When a (111) slab of fluorite-type cobalt disilicide [Fm-3m] (18.4-Å-thick slab) is calculated with DFT-PBEsol, the mean distance to the nearest neighbour is 2.291 Å, the distance between the film's outermost nuclei is 16.67 Å and the shortest distance between two atoms is 2.268 Å. We ran DFT-PBEsol on the (111) surface of Mo [Im-3m] (7.2 Å film) and found that its mean distance to the nearest neighbour is 2.571 Å, its distance between the film's outermost nuclei is 5.884 Å and its shortest distance between two atoms is 2.482 Å.